First-principles data

LDA gives CuGeO2 (P4/nmm, #129) a density of states within about 0.2 eV of the Fermi level of 0.279 states/eV per atom.

MACE-MPA-0 (machine-learned potential) gives MnFeB2 (P21/m) a shear modulus (Hill average) of 178.7 GPa and a Young's modulus (Hill average) of 424.3 GPa.

r2SCAN gives Sr2YV3O8 (P4/mmm) a largest spin moment on one atom of 1.870 μB.

HSE06 gives Ga2ScYN4 (Cm, #8) (at 3 GPa) a calculated band gap of 2.4 eV.

SevenNet-0 (machine-learned potential) predicts that CdBe3O4 (Amm2, #38) has an energy of formation of -2.1 eV per atom.

LDA predicts that lead metastannate (P4mm, #99) (on the lattice of PbTiO3) has a lowest optical phonon at the zone centre (negative if imaginary) of 41.68 cm⁻¹, a mean electronic relative permittivity of 5.836, a long-wavelength refractive index (mean over directions) of 2.416 and a birefringence (extraordinary less ordinary index) of -0.069.

rSCAN predicts that VMoN2 (P-3m1) (+1% uniaxial strain along [0001]) has a density of states within about 0.2 eV of the Fermi level of 0.484 states/eV per atom and a mean Fermi velocity of 4.918 10⁵ m/s.

optB88-vdW gives InAg (C2/m, #12) (remark: doubtful: it includes the strain energy of another functional's geometry) an energy relative to the R-3m order of -4.057 meV/atom.

PW91 gives K2NiF4-type distrontium titanate (-2% biaxial strain in the (110) plane) an energy relative to the unstrained cell of 9.632 meV/atom and a mean in-plane stress, positive in tension of -5.748 GPa.

PBEsol gives Ni2FeMo (Pmmm, #47) a net moment of 0.0 μB per atom.

WC gives RuNiSi4 (R-3m) (at 3 GPa) a density of states within about 0.2 eV of the Fermi level of 0.342 states/eV per atom.

optB88-vdW predicts that ordered Ta0.2Nb0.8C (C2/m, #12) has a density of states within about 0.2 eV of the Fermi level of 0.359 states/eV per atom.